According to r2SCAN, SrPt3Ge2 (P63/mmc) has a volume-specific absorption cross-section σ_abs/V of a small sphere in H₂O (400–700 nm) of 22 μm²/μm³ and a volume-specific absorption cross-section σ_abs/V of a small sphere in H₂O (700–1350 nm) of 3.3 μm²/μm³. At the r2SCAN+rVV10 level, K5OBr2Cl (Immm) shows an energy spacing of the two uppermost valence bands of 0.48 eV. At the r2SCAN+U level, NaTl3Cu4Te2O12 (C2/m) shows a formation enthalpy of -1.08 eV/atom. According to r2SCAN + SOC, CaLaCuSe2S (Cmcm) has a Δ_SO of 0.072 eV, a SOC-induced valence-band spin splitting of 0.00 meV, an α (VB spin splitting) of 0.00 eV Å, a spin-splitting energy ΔE (CB) of 0.00 meV and a spin-splitting coefficient α_CB of 0.00 eV Å. According to r2SCAN, BaMg2RhGa (P4/mmm) has a resistivity × MFP, worst axis of 37.5 ×10⁻¹⁶ Ω m² and a spin polarization of the current of 21 %. At the r2SCAN level, Tl3V5O14 (P31m) shows a modulus of elasticity in shear of 21.5 GPa, a Young's modulus (Y) of 55.5 GPa, a transverse contraction ratio of 0.29, a ρ of 5.36 g cm⁻³, a bulk modulus of 26.1 GPa and a universal elastic anisotropy index of 3.2. At the r2SCAN level, Mg2Pt3Ga2 (R-3m) shows a C11 of 242 GPa, a C12 of 122 GPa, a C13 of 78.3 GPa, a C33 of 185 GPa, a C44 of 65.3 GPa and a C14 of 10.2 GPa. According to r2SCAN+rVV10, C13H9F4I2NOS (P21) has a mean Bader atomic volume of carbon of 10.2 Å3, a mean Bader atomic volume of hydrogen of 6.2 Å3, a mean Bader atomic volume of oxygen of 17.2 Å3, a mean Bader atomic volume of nitrogen of 16.8 Å3, a mean Bader atomic volume of sulfur of 15.2 Å3 and a mean Bader atomic volume of iodine of 43.1 Å3. According to r2SCAN+rVV10, CH4N6 (P21/c) has a modulus of elasticity in shear of 8.0 GPa, a Young's modulus (Y) of 21.1 GPa, a transverse contraction ratio of 0.32, a ρ of 1.69 g cm⁻³, a bulk modulus of 17.7 GPa and a universal elastic anisotropy index of 17. At the r2SCAN level, Zr3Co2Au3 (P-62m) (remark: metallic, and in good metals electrons carry most of the heat) shows a Pugh ratio (K/G) of 2.22, a longitudinal wave velocity of 4.48 km s⁻¹, a sound velocity v_T (shear mode) of 2.38 km s⁻¹, a mean sound speed of 2.66 km s⁻¹, a T_Debye of 306 K and a minimal lattice thermal conductivity (k_min) of 0.77 W/(m K). According to r2SCAN, LaPdPtIn (P-3m1) has a colour parameter L* of 70, a redness (a*) of 8, a colour coordinate b* of -1 and a chroma C* of 8. According to r2SCAN, MnCu2Au6 (C2/m) has a nearest-neighbour bond length d(Mn–Au) of 2.68 Å and a nearest-neighbour bond length d(Cu–Au) of 2.74 Å. At the r2SCAN level, Zr4CuN2 (Cmcm) shows a magnitude of the N quadrupole coupling constant of 0.122 MHz and a highest zero-field quadrupole resonance frequency of the N nuclei of 0.121 MHz. At the r2SCAN level, ZrS (P63/mmc) shows a plasma frequency of 3.73 eV, an RMS Fermi velocity of 4.55 ×10⁵ m/s, a ρ·λ of 20.2 ×10⁻¹⁶ Ω m², a lowest Drude plasma frequency of 3.69 eV, a highest plasma frequency ω_p in any direction of 3.75 eV and a resistivity × MFP along the best axis of 19.7 ×10⁻¹⁶ Ω m². According to r2SCAN, V5W2Cr (I4/mmm) has a net magnetic moment μ of 0.00 μ_B/atom. At the r2SCAN level, SrCaAu2 (P4/mmm) shows an intensity reflection coefficient at 450 nm of 31 %, an intensity reflection coefficient at 550 nm of 31 %, an intensity reflection coefficient at 633 nm of 58 % and an intensity reflection coefficient at 650 nm of 61 %. According to r2SCAN+rVV10, TaV3Se8 (P-6m2) has a fractional change in magnetic moment per fractional change in volume of 0.50 and a bulk modulus of 33.4 GPa. According to r2SCAN, ZrTiSb2 (P21) has a colour parameter L* of 74, a redness (a*) of 2, a colour coordinate b* of 2 and a chroma C* of 3. At the r2SCAN level, MnTh2N3 (Immm) shows a fractional change in magnetic moment per fractional change in volume of 0.88 and a bulk modulus of 201 GPa. At the HSE06 level, C20H34N4O4S2 (P-1) shows a theoretical band-gap energy of 4.16 eV. At the r2SCAN level, hcp Pd (P63/mmc) shows a Fermi-level density of states of 1.37 per eV per atom. According to r2SCAN, La2Ni3P4 (P-4m2) has an interband ε_2 averaged over 800–2500 nm of 20. According to HSE06, Ba6Ni7F26 (Immm) has a theoretical smallest valence-to-conduction band separation at the same k-point of 5.96 eV. At the r2SCAN level, La6Zn5Ga (Cmmm) shows a plasma frequency of 3.49 eV, an RMS Fermi velocity of 3.43 ×10⁵ m/s, a ρ·λ of 15.9 ×10⁻¹⁶ Ω m², a lowest Drude plasma frequency of 3.34 eV, a highest plasma frequency ω_p in any direction of 3.68 eV and a resistivity × MFP along the best axis of 15.3 ×10⁻¹⁶ Ω m².